First-principles data

Task: estimate the r2SCAN result for Ni at the bcc Mo Σ13 (510)[001] symmetric tilt boundary (substituting for Mo 1.3 Å from the boundary plane, one solute atom per 0.76 nm²) (remark: this method missed its lab check).
Answer: segregation energy relative to a substitutional site in bulk Mo (negative = favorable segregation) -1.22 eV

Q: What does r2SCAN give for bismuth at the coincidence-lattice interface of molybdenum (110) with the aluminum-terminated (0001) face of α-phase Al2O3 (substituting on the most open Mo site, one solute atom per 0.77 nm², matched at 11:4 surface cells, rotated by 7.1°, Al2O3 strained by 2.4% and -3.9%) (remark: not checked against measurements; an idealized interface, with no sites tried inside the Al2O3; the cell's two interfaces act on each other across the thin layer)?
A: The segregation energy relative to a substitutional site in bulk Mo (negative = favorable segregation) is -1.96 eV.

Task: estimate the r2SCAN result for Fe segregant at the Ti-terminated Mo(110)/TiN(111) coincidence interface (one solute atom per 0.98 nm², matched at 14:13 surface cells, rotated by 0.8°, TiN strained by 0.2% and -2.7%) (remark: not checked against measurements; an idealized interface, with no sites tried inside the TiN).
Answer: E_seg at the most favorable segregation site, relative to a substitutional site in bulk Mo (negative if bound) -0.14 eV